1. Si2N2O (Cmc21), N on O's site, charge +1, spin 1, about Cs symmetry: r²SCAN on HSE06 geometries (remark: HSE06, which gave the structure, may spread the hole too far) total nitrogen spin population 1.98 electrons, total oxygen spin population 0.05 electrons, total silicon spin population -0.03 electrons
2. β-Si3N4 (P63/m), vacancy of Si, charge -1, spin 1/2, about C1 symmetry: DD-PBE0 on HSE06 geometries total nitrogen spin population 0.98 electrons, total silicon spin population 0.02 electrons